Crystal; Symmetry; Case; Method; Ionization energy [eV]
(100) monoclinic InGa3Al2N6 surface; #5; film thickness 14.4 Å; DFT-HSE06; 6.44
Cd2HgS2Se; Cmc21; (100) surface, 18.9 Å film; vdW-DF3-opt2; 5.79